ScNiIrAl in F-43m | r²SCAN | DOS at EF with SOC 0.60 per eV per atom | spin-orbit-corrected cohesive energy E_coh 5.47 eV per atom
Y2Cu3AuGe4 in P-4m2 | r²SCAN | DOS at EF with SOC 0.36 per eV per atom
MnRhPtGa in Pmmm | r²SCAN | DOS at EF with SOC 0.29 per eV per atom
RhPtZn6 in Pmm2 | r²SCAN | DOS at EF with SOC 0.30 per eV per atom | spin-orbit-corrected cohesive energy E_coh 2.78 eV per atom
RbMnUSe3 in Cmcm | r²SCAN+rVV10 | DOS at EF with SOC 0.22 per eV per atom
Hf6CoIr5 in P2/m | r²SCAN | DOS at EF with SOC 0.52 per eV per atom | spin-orbit-corrected cohesive energy E_coh 6.95 eV per atom
Mg2Pd4Pt3 in C2/m | r²SCAN | DOS at EF with SOC 0.81 per eV per atom
TlAg2PbF8 in P2/m | r²SCAN | DOS at EF with SOC 0.29 per eV per atom
LiUTa2N4 in P2/m | r²SCAN | DOS at EF with SOC 0.34 per eV per atom
MgIrB in P6222 | r²SCAN | DOS at EF with SOC 0.25 per eV per atom | spin-orbit-corrected cohesive energy E_coh 5.25 eV per atom
Y2AuSi in P21/m | r²SCAN | DOS at EF with SOC 0.72 per eV per atom
Np2C3 in I-43d | r²SCAN | DOS at EF with SOC 0.47 per eV per atom
La2BiSb in R-3m | r²SCAN+rVV10 | DOS at EF with SOC 0.14 per eV per atom
Y2Ag3SnSe6 in C2/m | r²SCAN | DOS at EF with SOC 0.19 per eV per atom
NbVAu in Fmm2 | r²SCAN | DOS at EF with SOC 0.64 per eV per atom
TaNiPd2 in Pmmn | r²SCAN | DOS at EF with SOC 0.51 per eV per atom